First-principles data

Task: estimate the r2SCAN shifted to the HSE06 gap result for ordered Mg₀.₅Hg₀.₅S (R3̄m).
Answer: refractive index perpendicular to the c axis at 589 nm 2.12 and n_c(589 nm) 3.02

Q: What does r2SCAN shifted to the HSE06 gap give for HfLiO₅P (C2/c)?
A: The n(589 nm) for E ⊥ bc is 1.67, the refractive index along the b axis at 589 nm is 1.71 and the n_c(589 nm) is 1.79.

Task: estimate the r2SCAN shifted to the HSE06 gap result for MgO₆RhY₂ (P2₁/c).
Answer: n_c(589 nm) 0.52, refractive index along the b axis at 589 nm 0.98 and n(589 nm) for E ⊥ bc 2.81

In the lab, BaCrO4 (Pnma) shows a refractive index of 1.96 (hashemite, at 589 nm, orthorhombic).
Task: estimate the r2SCAN shifted to the HSE06 gap result for barium chromate(VI) (BaCrO₄) (Pnma).
Answer: index of refraction along a at a wavelength of 589 nm 2.12, refractive index along the b axis at 589 nm 2.07 and n_c(589 nm) 2.08

Task: estimate the r2SCAN+U shifted to the HSE06 gap result for Mn2P4O13 (C2221).
Answer: index of refraction along a at a wavelength of 589 nm 1.65, refractive index along the b axis at 589 nm 1.82 and n_c(589 nm) 1.84

Task: estimate the r2SCAN+rVV10 shifted to the HSE06 gap result for C₁₀H₁₂N₂O₃S (P1̄).
Answer: RI at 589 nm (33° from the c axis) 1.66, index of refraction at 42° to the b-axis for a wavelength of 589 nm 1.90 and 589 nm refractive index along an indicatrix axis inclined at 51° to a 2.26

Q: What does r2SCAN+U shifted to the HSE06 gap give for alluaudite-type As₃Co₃H₂NaO₁₂?
A: The refractive index (589 nm, nearly ⊥ bc plane) is 1.80, the RI at 589 nm (8° from the c axis) is 1.82 and the refractive index along the b axis at 589 nm is 1.85.

Q: What does r2SCAN shifted to the HSE06 gap give for AlO₆ScW (P3̄1c)?
A: The refractive index perpendicular to the c axis at 589 nm is 2.24 and the n_c(589 nm) is 2.18.

Task: estimate the r2SCAN+rVV10 shifted to the HSE06 gap result for Br₄Cs₂HfI₂ (I4/mmm).
Answer: refractive index perpendicular to the c axis at 589 nm 1.99 and n_c(589 nm) 2.07

Q: What does r2SCAN+rVV10 shifted to the HSE06 gap give for Rb4CePm3S8 (R-3m)?
A: The refractive index perpendicular to the c axis at 589 nm is 2.08 and the n_c(589 nm) is 1.99.

Task: estimate the r2SCAN+rVV10 shifted to the HSE06 gap result for BaMnS₄Sn (Fdd2).
Answer: index of refraction along a at a wavelength of 589 nm 2.32, refractive index along the b axis at 589 nm 2.24 and n_c(589 nm) 2.42

Q: What does r2SCAN+rVV10 shifted to the HSE06 gap give for BrCl₆K₂Re (P1)?
A: The RI at 589 nm (32° from the c axis) is 0.72, the index of refraction at 40° to the b-axis for a wavelength of 589 nm is 1.83 and the 589 nm refractive index along an indicatrix axis inclined at 5° to a is 1.95.

Q: What does r2SCAN+rVV10 shifted to the HSE06 gap give for Br₅PaRb (C2/c)?
A: The RI at 589 nm (19° from the c axis) is 1.76, the refractive index along the b axis at 589 nm is 1.82 and the 589 nm refractive index along an indicatrix axis inclined at 43° to a is 1.82.

Q: What does r2SCAN+rVV10 shifted to the HSE06 gap give for C₄H₅AgN₂ (P2₁/c)?
A: The 589 nm refractive index along an indicatrix axis inclined at 14° to a is 1.78, the refractive index along the b axis at 589 nm is 1.90 and the RI at 589 nm (18° from the c axis) is 1.98.